Q: What does MS2 give for monoclinic AlNaSeS [C2, monoclinic] (remark: doubtful: it includes the strain energy of another functional's geometry)?
A: The E_mix (ref. NaAlSe2 and NaAlS2, both C2/c) is 6.684 meV atom⁻¹.